Simulation summary

bare CoSi2(111), ending in a Si-Co-Si trilayer, surface Co atom (bonded to 7 Si, and to Cl of the adsorbate; 0.5 Å below the adsorbate-free surface's top heavy atom) beside reacted ZrCl4 (split into Cl3Zr (on Co and Si) and Cl (on Co and Si)), coverage 0.91 per nm²
functional: RPBE ΔSCF on r²SCAN+rVV10 geometries
remark: its lab check passed, but had no case like this; other products may be lower
cobalt 2p3/2 core-electron binding energy shift (ΔCEBE) from the same level in the substrate: -0.28 eV

(0001) surface of cobalt with every fcc hollow occupied by one hydrogen atom, surface Co atom (bonded to 12 Co; 2.0 Å below the surface's top heavy atom; one of 16 alike)
functional: RPBE ΔSCF on r²SCAN+rVV10 geometries
remark: about the mean of a spin-split line
cobalt 2p3/2 core-electron binding energy shift (ΔCEBE) from the same level in the substrate: -0.02 eV